{"compound": "hydroxylated α-Al2O3(0001), with 15.3 bridging OH per nm²", "system": "reaction O-H* + AsCl3 → O-AsCl2* + HCl (first ligand exchange), 1.37 nm² surface cell", "method": "r2SCAN+rVV10", "remark": "this method missed its lab check on barriers", "activation energy Ea measured from the adsorbed state [eV]": 0.42, "energy of the transition state with respect to the infinitely separated reactants [eV]": -0.40, "reverse activation energy relative to the adsorbed products [eV]": 0.49, "effective barrier with desorption included (largest climb from any state to a later one along the reaction path) [eV]": 0.58}
{"compound": "H-terminated Ge(111) (one H per surface Ge atom)", "system": "etch step (*Ge)SiBr3 → *GeBr + SiBr2(g) (SiBr2 leaving), 1.25 nm² supercell", "method": "RPBE//r2SCAN+rVV10", "remark": "r2SCAN+rVV10 missed its lab check on barriers; the saddle may be that of another motion", "activation energy [eV]": 1.47, "reverse activation energy relative to the adsorbed products [eV]": 0.39, "effective barrier (largest energy rise from an earlier to a later state along the pathway, including desorption) [eV]": 1.47}
{"compound": "a-SiO2 with 2.1 OSiMe3/nm² and 2.1 OH/nm²", "system": "etch step (*O)3Si(OSi(CH3)3) + H2O(g) → (*O)2Si(OH)(OSi(CH3)3) + *OH (H2O breaking the Si-O back bond), reaction site: Si, initial bonds to O: 1.59, 1.61, 1.65 and 1.65 Å, bond broken: 1.65 Å, cell area: 1.45 nm²", "method": "r2SCAN+rVV10", "remark": "this method missed its lab check on barriers; one patch of a glass that a learned potential made; one site of one small amorphous model", "Ea (from the adsorbed state) [eV]": 1.15, "ETS (relative to separated reactants) [eV]": 0.78, "reverse barrier [eV]": 1.92}
{"compound": "H-terminated Si(110) (one H per surface Si atom)", "system": "etch step (*Si)(*SiH)2Si(CH3) + HF(g) → (*Si)(*SiH)SiF(CH3) + *SiH2 (HF breaking the Si-Si chain bond), 1.25 nm² supercell", "method": "r2SCAN+rVV10", "remark": "this method missed its lab check on barriers", "Ea (from the adsorbed state) [eV]": 2.02, "ETS (relative to separated reactants) [eV]": 1.82, "reverse barrier [eV]": 1.63}
{"compound": "β-Si3N4(0001) at 6.0 Si-H/nm² plus 6.0 NH/nm²", "system": "etch step (*N)2(*NH)SiH + HF(g) → (*N)2(*NH)SiF + H2(g) (HF replacing H), 1.50 nm² supercell", "method": "HSE06-D3(BJ)//r2SCAN+rVV10", "remark": "r2SCAN+rVV10 missed its lab check on barriers", "Ea (from the adsorbed state) [eV]": 1.69, "ETS (relative to separated reactants) [eV]": 1.23, "reverse activation energy relative to the adsorbed products [eV]": 2.74}